{"compound": "alpha-gallium(III) nitride", "system": "Be–F complex (Be_Ga–Fᵢ), charge -1, spin 1/2, about Cs symmetry, nucleus: Ga with 4 N at 1.87 to 1.96 Å, 1.87 Å from the atom with the most spin", "method": "r2SCAN on HSE06 geometries", "remark": "the isotropic part lacks core polarization; in a test radical the isotropic part was over 25% off the all-electron value", "Fermi contact term for ⁶⁹Ga [MHz]": -103, "Ga-69 dipolar hyperfine constant A_dip (A∥ = A_iso + 2A_dip) [MHz]": 1.47}